Formula  Space group  Case  Theory  Remark  Result
monoclinic HfO2  P21/c  interstitial Au, net spin 1 μB at charge +2 and 0 μB at charge +1  HISS + one-dimensional multiphonon theory with HSE06 coupling  one charge is never the lowest (negative U); one vibration describes it poorly; the host also self-traps holes; such values missed their lab check badly, and real capture can be far faster  direct multiphonon capture cross-section at 300 K (hole capture at charge +1) 1.9e-20 cm²
hexagonal GaN  -  W_i, M_tot = 1 μ_B at q = +1, M_tot = 0 μ_B at q = 0  HISS + one-dimensional multiphonon theory with HSE06 coupling  the same atoms are lower as another defect; other routes probably dominate; such values missed their lab check badly, and real capture can be far faster  direct multiphonon capture cross-section at 300 K (electron capture at charge +1) 4.5e-16 cm²
4H-SiC  P63mc  Os_Si, k-type Si site, M = 1 μB (q = +1), M = 0 μB (q = 0), metastable structure at q = 0  r²SCAN + one-dimensional multiphonon theory with HSE06 coupling  from an extrapolated curve; other routes probably dominate; such values missed their lab check badly, and real capture can be far faster  direct multiphonon capture cross-section at 300 K (hole capture at charge 0) 9.8e-19 cm²